Simulation summary

Task: estimate the r²SCAN result for Sr2CdC3N6 (C2/m).
Answer: mean Cd–neighbor distance (6 nearest neighbors) 2.416 Å and mean Sr–neighbor distance (6 nearest neighbors) 2.611 Å